DFT results

Q: What does DFT-PBEsol give for ZrPdNi2Si4 in Pm, No. 6 (ε_biax = +3% in the (001) plane)?
A: The electronic density of states near the Fermi level (within about 0.4 eV) is 0.433 states/eV per atom, the E(ε) − E(0) is 7.852 meV/atom and the ⟨σ∥⟩ (tension positive) is 3.158 GPa.

Task: estimate the DFT-PBE result for a two-dimensional (2D) nanosheet of LaOBiS2 (biaxially strained in plane by +1%).
Answer: E(ε) − E(0) 1.970 meV/atom and average in-plane stress σ2D (+ tensile, − compressive) 2.103 N/m

Task: estimate the rev-vdW-DF2 result for ZrCo6Ge6 in P6/mmm, No. 191 (remark: doubtful: it includes the strain energy of another functional's geometry).
Answer: heat of formation -0.36 eV/atom

Task: estimate the DFT-PBEsol result for YMn6Sn6 in P6/mmm, No. 191 (with the lattice vectors of ZrMn6Sn6).
Answer: mean nearest-neighbor separation 2.707 Å and ⟨dNN⟩ (Y site, 20-fold coordination) 3.284 Å